Simulation summary

Formula & Case & Functional & Remark & Lower bound on the transition state's imaginary frequency [cm-1] & Zero-point correction to the transition-state energy (relative to the separated reactants) [eV] \\
\hline
clean W(110) & reaction C9H13O3Si* + H2 → SiPh(OMe)3 + H* at a full inhibitor layer of trimethoxy(phenyl)silane (bound by SiPh(OMe)3 → SiC9H13O3* + ½ H2; 1.3 per nm²), 1.48 nm² cell & r2SCAN+rVV10 & some of the layer's molecules broke further as it was packed & 523 & 0.06 \\